Computed values

r2SCAN run on AlInP2 [P-4m2], Zr_In finished: unpaired electrons (charge +1) = 0.0, unpaired electrons (charge 0) = 1
r2SCAN run on tetragonal lead(II) titanate [P4mm], Sc_Pb finished: unpaired electrons (charge +1) = 0.0, unpaired electrons (charge 0) = 1